Simulation summary

1. Ga₃In₂AlAs₆ [#157]: PBE+D3(BJ) energy of mixing from InGaAs2 and AlGaAs2 in the P3m1 structure -4.906 meV/atom